[DFT-PBEsol] MgPtSi (P4/nmm) (remark: without LO-TO splitting): highest-frequency Γ mode without LO–TO splitting = 361 cm-1
[RPA@r²SCAN] cubic Li7P (Fm-3m): enthalpy of formation = -0.13 eV/atom
[DFT-PBEsol] KLiTe (P-6m2): ε(0) = 8.3
[DFT-PBEsol] cubic KCaIrH6 (F-43m): ε(0) = 9.9
[DFT-r2SCAN] tetragonal RuNiSi2 (P4mm): (ρλ)_ab = 22.76 10⁻¹⁶ Ω m², ρλ figure of merit for c-axis transport = 19.66 10⁻¹⁶ Ω m²
[r²SCAN+SOC] tetragonal PtRh3Cu2Al6 (I4mm): atomic volume = 13.3 A^3/atom
[BEEF-vdW] tetragonal BeScAlSe4 (I-4): incompressibility = 39 GPa
[DFT-r2SCAN] rhombohedral La4Zr (R-3m), under an applied pressure of 2 GPa: DOS within ~0.2 eV of EF = 1.369 states/eV per atom